Computed values

When an In atom (with a share of the trapped electrons; neighbours O at 2.13 and 2.19 Å; nearest metal Zn at 3.25 Å; 3.08 Å from the defect) at an O vacancy holding one H (charge -1; as H on metal; the missing O was bonded to 2 In and 1 Ga; nearest metals Ga at 1.9 Å, In at 2.0 Å, In at 3.1 Å, Zn at 3.1 Å and In at 3.8 Å) in amorphous InGaZnO4 with a low mass density of 4.75 g cm⁻³ is calculated with HSE06 on r2SCAN geometries (remark: such values missed their lab check, which had only other elements; a learned potential made the glass; it may ionize in a larger cell; metals trap two of the electrons, and in HSE06 such forms are almost never as stable as charge +1), the ¹¹⁵In quadrupolar coupling constant C_Q is 464 MHz and the asymmetry ηQ of the quadrupole coupling tensor is 0.69.